## gas-phase ion-pair formation e⁻ + Hf(CH2SiMe3)Cl3 → Hf(CH2SiMe3)Cl2⁺ (rearranged) + Cl⁻ + e⁻
r2SCAN-D4//ωB97X-D3(BJ) results
remark: not checked against measurements
thermochemical threshold at 0 K: 7.52 eV

## the gas-phase ion-pair formation e⁻ + Pd(OH)2 → Pd(OH)⁺ + OH⁻ + e⁻
ωB97M-V//ωB97X-D3(BJ) results
remark: not checked against measurements
thermochemical threshold at 0 K: 9.57 eV